Simulation summary

r2SCAN+rVV10 shifted to the HSE06 gap predicts that Rb$_{2}$AcSbTe$_{4}$ in P2/m has a refractive index approximately perpendicular to (001) at a wavelength of 589 nm of 3.16, a refractive index at 589 nm for light polarized at 5° to a of 3.75 and a refractive index for 589 nm light polarised parallel to the b-axis of 4.18.
r2SCAN+rVV10 gives InUI$_{6}$ in C2/m a closest In–I contact distance of 2.95 angstrom and a closest U–I contact distance of 3.03 angstrom.
r2SCAN meta-GGA predicts that Sc$_{4}$Ru$_{2}$PdIn in R$\bar{3}$m has a L* value of 72, a color coordinate a* of -2, a b* of 3 and a C* of 3.
r2SCAN meta-GGA gives TiCr$_{4}$Al in F$\bar{4}$3m a volume-normalised absorption cross-section of a small spherical particle in water over 400–700 nm of 11 μm²/μm³ and a volume-normalised absorption cross-section of a small spherical particle in water over 700–1350 nm of 2.7 μm²/μm³.
r2SCAN meta-GGA predicts that hexagonal DyRh3Si2 in P6/mmm has a real part of the dielectric function at 633 nm of 0.47 and an ε$_{2}$ at 633 nm of 16.
r2SCAN meta-GGA predicts that Ti$_{2}$Fe$_{2}$Co$_{2}$InAl in P$\bar{4}$m2 has a L* value of 75, a color coordinate a* of -1, a b* of -5 and a C* of 5.
r2SCAN meta-GGA gives LiBS$_{2}$O$_{8}$ in Pc an average partial charge on lithium by Bader partitioning of 0.92 e, an average partial charge on boron by Bader partitioning of 2.46 e, an average partial charge on sulfur by Bader partitioning of 4.10 e and an average partial charge on oxygen by Bader partitioning of -1.45 e.
r2SCAN meta-GGA predicts that Zr2Sb in Pnma has a calculated band gap of 0.00 eV.
r2SCAN+rVV10 predicts that Ba2YTe3 in C2/m has a ρλ product along the least favorable axis of 37.7 ×10⁻¹⁶ Ω m².
r2SCAN+rVV10 gives AgMgIn$_{2}$Te$_{4}$ in Fmm2 a mean Bader atomic volume of silver of 25.7 Å^3, a mean Bader atomic volume of magnesium of 7.9 Å^3, a mean Bader atomic volume of indium of 26.6 Å^3 and a mean Bader atomic volume of tellurium of 46.5 Å^3.
r2SCAN+rVV10 shifted to the HSE06 gap predicts that monoclinic K2PuSnBr8 in P2/m has a refractive index at 589 nm for light polarized at 23° to a of 1.96, a refractive index for 589 nm light polarised parallel to the b-axis of 2.01 and a 589 nm refractive index for polarization 24° off the c-axis of 2.07.
r2SCAN meta-GGA predicts that SrZnGe in P63/mmc has a second-order elastic constant C$_{11}$ of 131 GPa, a second-order elastic constant C$_{12}$ of 21.6 GPa, a second-order elastic constant C$_{13}$ of 25.4 GPa, a second-order elastic constant C$_{33}$ of 71.9 GPa and a second-order elastic constant C$_{44}$ of 35.8 GPa.
r2SCAN meta-GGA predicts that Ca$_{3}$La$_{2}$Ir$_{2}$ in C2/m has a Drude plasma frequency of 2.27 eV, a root-mean-square Fermi velocity of 3.91 ×10⁵ m/s, a ρλ of 38.8 ×10⁻¹⁶ Ω m², an ω$_{p}$,min of 1.95 eV, a highest plasma frequency ω$_{p}$ in any direction of 2.62 eV and a resistivity–mean free path product along the best axis of 28.6 ×10⁻¹⁶ Ω m².
r2SCAN+rVV10 predicts that Rb$_{2}$Pu$_{2}$ZrTe$_{6}$ in C2/m has a magnitude of the Pu spin magnetic moment with spin-orbit coupling of 4.77 μB.
r2SCAN shifted to the HSE06 gap predicts that BaAu$_{2}$(SO$_{4}$)$_{4}$ in C2/m has a direct optical absorption onset E$_{onset}$ at 1 μm⁻¹ of 3.84 eV, a calculated offset of the absorption onset above the band gap of 0.27 eV, a direct optical absorption onset E$_{onset}$ at 10 μm⁻¹ of 4.11 eV, a direct contribution to the absorption coefficient at 589 nm of 0.00 per μm and an ideal solar cell efficiency for a 0.5 μm thick absorber with direct absorption only of 0.2 %.
HSE06 hybrid DFT gives Li$_{4}$FeCrO$_{6}$ in P1 a max. abs. magnetic moment per Fe atom (within atomic spheres) of 3.29 μB, a max. abs. magnetic moment per Cr atom (within atomic spheres) of 1.62 μB and a max. abs. magnetic moment per O atom (within atomic spheres) of 0.14 μB.